| Compound | Symmetry | System | Functional | Remark | Result |
|---|---|---|---|---|---|
| SnMgAsP | I212121, orthorhombic | point defect P_As, under the most favorable growth conditions for the defect | r2SCAN+rVV10 with HSE06 band edges | - | formation energy ΔE_f with the Fermi level at the center of the bandgap 0.05 eV |
| (1 0 0)-oriented MgTm2Ge2 surface | P4/mbm, tetragonal | top layer Mg, then Ge and, on the other side, top layer Ge, then Tm | r2SCAN meta-GGA | - | average surface energy of the two slab faces 1.31 J m-2; mean direction-averaged surface stress (tensile positive) 0.9 N/m |
| (0 0 1)-oriented Zn2GeSiAs4 surface | I-4, tetragonal | top layer a half layer of As, then ZnSi, from the bulk band edges | r2SCAN meta-GGA | - | ionisation energy 5.3 eV |
| (2 0 -1)-oriented Fe2Y2B2C surface | C2/m, monoclinic | top layer B, then Fe | r2SCAN meta-GGA | - | surface formation energy 2.1 J m-2 |
| stannite-type ZnCu2SiTe4 | - | point defect Zn_Cu | HSE06 hybrid DFT | further charges may be stable | (+1/0) level relative to the valence band maximum 1.12 eV; donor ionization energy (+1/0) 0.02 eV |
| chalcopyrite AlGaAs2 | - | point defect Si_Ga, under the most favorable growth conditions for the defect | r2SCAN with HSE06 band edges | further charges may be stable | E_f(q = +1, E_F = E_VBM) -0.53 eV; E_f(q = 0, E_F = E_VBM) 1.40 eV; E_f(q = -1, E_F = E_VBM) 3.30 eV |
| (0 0 1)-oriented C24H22Na2O12P4 surface | P-1, triclinic | top layer Na, then O, from the bulk band edges | r2SCAN+rVV10 | - | E_vac − E_CBM 2.0 eV |
| KPt2S3 | R-3m | (0001) surface, ending in K over 3 S, from the bulk band edges | r2SCAN meta-GGA | - | E_vac − E_CBM 1.9 eV |
| Ni5AsSe2 | I4/mmm, tetragonal | - | r2SCAN+rVV10 | - | computed monolayer bandgap E_g 0.00 eV |
| (1 1 0)-oriented WHgO4 surface | C2/c, monoclinic | top layer a half layer of Hg, then O | r2SCAN meta-GGA | - | perpendicular relaxation of the outermost mercury atoms away from the slab's central plane -0.47 Å |
| RbAgSe4 | P212121 | I on Se's site, site 4a at 0.19 0.86 0.1 | r2SCAN+rVV10 with HSE06 band edges | - | number of unpaired electrons (q = +1) 0.00; number of unpaired electrons (q = 0) 1; number of unpaired electrons (q = -1) 0.00 |
| orthorhombic Ag2SO4 | - | neutral point defect v_S, sulfur chemical potential at its upper limit | r2SCAN meta-GGA | - | formation energy of the unrelaxed defect 13.02 eV; ΔM_tot 2 Bohr magnetons |